Simulation summary

According to r²SCAN, a (100)-oriented T-Mg3Mn2Al18 surface (outermost layer 2 Al, subsurface MgAl4) has a work function of 4.3 eV. According to r²SCAN, a (100)-oriented tetragonal ordered Mg1.5Zn0.5In surface (P4/mmm) (outermost layer a half layer of ZnIn2, subsurface 3 Mg) has a surface energy of 0.7 J/m2. At the r²SCAN level, a complex of Si replacing Ga and Te replacing As (Si_Ga–Te_As) in zinc-blende gallium(III) arsenide shows a binding energy (positive if they attract) (Si_Ga(+1) + Te_As(+1) → Si_Ga–Te_As(+2)) of -0.47 eV. At the r²SCAN with HSE06 band edges level, a Ca vacancy (V_Ca) in K2NiF4-type dicalcium germanate (Δμ at the growth limit of lowest defect ΔHf) shows a formation energy with Fermi level at valence band top (charge +2) of 2.21 eV, a formation energy with Fermi level at valence band top (charge +1) of 2.55 eV, a formation energy with Fermi level at valence band top (charge -1) of 4.44 eV and a formation energy with Fermi level at valence band top (charge -2) of 5.81 eV. At the r²SCAN with HSE06 band edges level, Hf replacing La (Hf_La) in tetragonal lanthanum oxide fluoride (P4/nmm) shows an emission width at 300 K (hole capture at charge 0) of 0.82 eV. At the r²SCAN+rVV10 level, the (101) surface of Eu4As2O (I4/mmm) (ending in EuO over Eu) shows a work function of 2.1 eV. At the r²SCAN with HSE06 band edges level, C replacing O (C_O) in orthorhombic Lu2WO6 (P2_12_12_1) (4a position (0.18, 0.64, 0.82), optimal growth conditions for forming this defect) (remark: further charges may be stable) shows a formation energy with Fermi level at valence band top (charge -2) of 11.19 eV. According to r²SCAN with HSE06 band edges, Cl on O's site in BaNiO2 (Cmcm) (in the growth that favours it most) has a formation energy with Fermi level at valence band top (charge +1) of 1.31 eV, a formation energy with Fermi level at valence band top (charge 0) of 2.60 eV and a formation energy with Fermi level at valence band top (charge -1) of 4.62 eV.